{"compound": "Li8Nb8WMo9B54", "space_group": "P31m", "method": "r²SCAN", "calculated density [g/cm^3]": 5.80, "formation energy with respect to competing phases [meV/atom]": 6, "cohesive energy E_c [eV atom⁻¹]": 6.28, "density of states at the Fermi energy [per eV per atom]": 0.08}